{"formula": "W(110) (clean surface)", "case": "surface W atom (bonded to 10 W, and to 2 C of the adsorbate; 0.1 Å above the adsorbate-free surface's top heavy atom; one of 3 alike) beside intact adsorbed thiophene, coverage 0.88 per nm²", "xc": "PBEsol ΔSCF on r2SCAN+rVV10 geometries", "remark": "its lab check passed, but had no case like this; at best metastable, as a reacted form is lower", "binding energy of the W 4f7/2 photoemission line (zero at the Fermi level, calibrated using one measured line) [eV]": 31.22, "W 4f7/2 binding energy shift relative to the substrate peak [eV]": -0.17}